DFT results

Pd2Au8Ag, film with its surfaces parallel to the (110) planes, thickness: approx. 8 Å, indexing: ordered cell | vdW-DF-cx | DOS within ~0.2 eV of EF 0.283 states/eV per atom
TiMo3S7Se (Pm), neutral S vacancy (site 3 of 7), 24-atom cell | LDA | DOS within ~0.4 eV of EF 0.238 states/eV per atom
cubic Sn6SiO8 (F-43m), Mn_Sn, 8.33% Mn doping | AM05+U | net spin magnetization integrated over the cell 5.002 Bohr magnetons | largest atomic spin magnetic moment 4.581 Bohr magnetons
monoclinic In2GaAl4P7 (Cm), V_In (q = 0) (site 1 of 2), calculated in a cell of 28 atoms | r²SCAN (remark: doubtful: the moment doesn't fit the electron count, so bands are partly filled on this k-mesh) | calculated largest eigenvalue gap in the neighborhood of the Fermi level 1.208 eV | calculated HOMO-LUMO gap 0.000 eV
rock-salt ScS (Fm-3m), Mg_Sc, 1 in every 16 substituted | vdW-DF3-opt2 (remark: doubtful: it includes the strain energy of another functional's geometry) | substitutional energy 1.15 eV
tetragonal La2RhIn8 (P4/mmm) | rev-vdW-DF2 (remark: doubtful: the average over energy may be far from the value at the Fermi level itself, and can even change the other way) | DOS within ~0.4 eV of EF 0.412 states/eV per atom
YAlCO (P63mc), (11-20) surface, 3.4 Å film | BEEF-vdW | electron affinity χ 2.57 eV
In4S2Se3Te, sheet | r²SCAN (remark: doubtful) | E_vac − E_VBM 6.09 eV
orthorhombic NaLiY2F8 (Cmcm), V_F (q = 0) (next to 1 Li, 1 Na and 2 Y), calculated in a cell of 24 atoms | HSE06 | average nearest-neighbor outward relaxation at the defect site 0.070 angstrom | maximum host-atom displacement 0.306 angstrom
trigonal HfZrTaSe6 (P3m1), P_Se (site 2 of 6), 1 in every 24 substituted | rVV10 | DOS within ~0.4 eV of EF 0.334 states/eV per atom
(100) orthorhombic AgGaS2 surface (Pmn21), slab thickness = 3.9 Å | HSE06 | E_vac − E_VBM 6.35 eV
tetragonal Rb2TeAt6 (I4/m) | PBEsol | atomic volume 44.4 Å³ per atom
cubic NaAg3HfS4 (P-43m), V_Hf (q = 0), calculated in a cell of 36 atoms | r²SCAN | average nearest-neighbor outward relaxation at the defect site 0.054 angstrom | maximum host-atom displacement 0.250 angstrom
triclinic La3SbO3 (P-1), Si_Sb, 1 in every 4 substituted | r²SCAN+D3(BJ) (remark: doubtful) | net spin magnetization integrated over the cell 0.333 Bohr magnetons | largest atomic spin magnetic moment 0.116 Bohr magnetons
MgPb6S7 (C2/m) | MACE-MPA-0 (machine-learned potential) (remark: without LO-TO splitting) | ω_max(Γ) 244 cm⁻¹
monoclinic Rh9BiP5 (P2), far configuration | r²SCAN-L | DOS within ~0.4 eV of EF 0.426 states/eV per atom
orthorhombic InAlSe3 (Cmc21) | DD-r²SCANH | calculated largest eigenvalue gap in the neighborhood of the Fermi level 2.392 eV | calculated HOMO-LUMO gap 2.392 eV
(010) orthorhombic CoPS surface (Pmn21), slab thickness = 8.7 Å | PBEsol | work function Φ 5.13 eV
In3AlP4 (R-3m), (11-20) surface, 9.5 Å film | r²SCAN | nearest-neighbor distance averaged over all atoms 2.523 angstrom | slab thickness between the outermost nuclei 8.547 angstrom | min. internuclear distance 2.337 angstrom
trigonal Nb10Si7 (P-31m), V_Si (q = 0) (6-fold site), calculated in a cell of 34 atoms | PBEsol (remark: doubtful: the average over energy may be far from the value at the Fermi level itself, and can even change the other way) | DOS within ~0.4 eV of EF 0.609 states/eV per atom
(110) tetragonal Sc4HfRu surface (P4/mmm), slab thickness = 6.8 Å | r²SCAN | nearest-neighbor distance averaged over all atoms 2.854 angstrom | slab thickness between the outermost nuclei 4.590 angstrom | min. internuclear distance 2.621 angstrom
orthorhombic Nb24Te7Br (Pmmm), intermediate defect pair | r²SCAN | DOS within ~0.4 eV of EF 0.527 states/eV per atom
(100) orthorhombic Na2PdSe2 surface (Cmc21), slab thickness = 3.7 Å | optB88-vdW | electron affinity χ 3.01 eV
Ba6SrCa5Mg4 (C2/m) | r²SCAN | atomic volume 45.9 Å³ per atom
monoclinic VPt2S4Te2 (C2/m), two-dimensional crystal, number of layers: 2 | HSE06+D3(BJ) (remark: doubtful) | spin polarization near the Fermi level 71.85 %
Sc2HfPd9 (P4/mmm), neutral Pd vacancy (site 1 of 4), 24-atom cell | r²SCAN | DOS within ~0.4 eV of EF 0.418 states/eV per atom
monoclinic Co2TeO3Cl2 (P21/m), two-dimensional crystal, number of layers: 2 | r²SCAN | calculated band gap 0.87 eV
ZnTe (F-43m), Sn substituting for Zn, 1 in 16 | HSE06 | substitutional energy 1.97 eV
(11-20) hexagonal NbAuAl surface (P-6m2), slab thickness = 8.7 Å | PBEsol (remark: doubtful: the smearing may have much effect on the result) | work function Φ 4.68 eV
orthorhombic Cu3AsS2Se2 (Fmm2) | r²SCAN+rVV10 | DOS within ~0.4 eV of EF 0.274 states/eV per atom
tetragonal Cu6TaVTe8 (P-4m2), v_Te (q = 0) (next to 3 Cu and 1 V), calculated in a cell of 32 atoms | PBEsol | average nearest-neighbor outward relaxation at the defect site -0.442 angstrom | maximum host-atom displacement 0.729 angstrom
monoclinic NiAu5In4 (C2/m) | MACE-MPA-0 (machine-learned potential) | heat of formation -0.16 eV per atom